DFT results

Within GGA-PBE, AgNaTe (space group #62) is found to have a ρ of 5.54 g/cm3, an energy above the convex hull of competing phases of -39 meV per atom and a crystal binding energy relative to isolated atoms of 2.56 eV atom⁻¹.
Within r²SCAN, NiRu2Be3 (space group P63/mmc) is found to have a magnetization M of 0.1 μB per atom.
GaBaSiH (space group #164) was studied in HSE, where its calculated direct band gap equals 0.37 eV.
Within r²SCAN, spinel CdY2S4 is found to have a ρ of 3.90 g/cm3, an energy above the convex hull of competing phases of -2 meV per atom and a crystal binding energy relative to isolated atoms of 4.97 eV atom⁻¹. Measurements on it find a density of 3.94 g/cm³ (spinel, calculated from X-ray cell).